Crystal  Symmetry  Case  Theory  Result
rhombohedral sulfur  #148  -  DFT-LDA  median energy of the optical transitions 5.693 eV
NiAs-type barium oxide  -  -1.6% biaxial strain parallel to (11-20)  r2SCAN meta-GGA  median energy of the optical transitions 8.126 eV; energy relative to the unstrained cell 4.769 meV/atom; mean in-plane stress, positive in tension -2.122 GPa
tetragonal cadmium diarsenide  #98  -1% biaxial strain parallel to (110)  mBEEF  median energy of the optical transitions 3.394 eV; energy relative to the unstrained cell 1.984 meV/atom; mean in-plane stress, positive in tension -1.027 GPa
epsilon-Bi2O3  Pccn  -  TM  median energy of the optical transitions 5.756 eV
trigonal CsCaSbCl6  #149  -0.5% biaxial strain parallel to (0001)  DFT (PBEsol)  median energy of the optical transitions 7.133 eV; energy relative to the unstrained cell 0.215 meV/atom; mean in-plane stress, positive in tension -0.129 GPa
orthorhombic Mg4SSe2Te  #42  -  mBJ  median energy of the optical transitions 6.955 eV
tetragonal HfTa2WO10  #75  under 10 GPa  DFT (PBEsol)  median energy of the optical transitions 7.046 eV
rhombohedral CdHg3Zn3Te7  #160  -  mTASK  median energy of the optical transitions 4.489 eV
KNbO3  Pm-3m  +1% uniaxial strain along [001]  r2SCAN meta-GGA  median energy of the optical transitions 5.448 eV; energy relative to the unstrained cell 1.406 meV/atom; uniaxial stress, positive in tension 3.780 GPa
hexagonal MgSnSSe  #186  -  r2SCAN+rVV10  median energy of the optical transitions 4.641 eV
trigonal mercury telluride  #154  uniaxial strain ∥ [0001]: -3.6%, transverse dimensions constant  HSE06+BSE  median energy of the optical transitions 2.958 eV
monoclinic tantalum pentoxide  #12  under 6 GPa  r2SCAN meta-GGA  median energy of the optical transitions 7.456 eV